Computed values

Compound, Symmetry, Theory, Clamped-ion dielectric permittivity ε(∞), ε_0 − ε_∞, Real part of the refractive index, Birefringence magnitude, Reflectance in the transparent region below the gap, Electronic polarizability α_e [Å³ per formula unit]
Na4NpO5, I4/m, r2SCAN and HSE06, 3.18, 7.24, 1.78, 0.058, 0.079, 12.9